First-principles data

Crystal, Case, Functional, Total spin magnetic moment of the cell [μ_B], Maximum site-projected spin moment [μ_B]
S1 Te1 W1, "Bi substituting for Te in a sheet, sublattice concentration 1/12", r²SCAN, 1, 0.178
PbCl2-type calcium fluoride, "Ti substituting for Ca, sublattice concentration 1/8", mBJ, 2, 1.827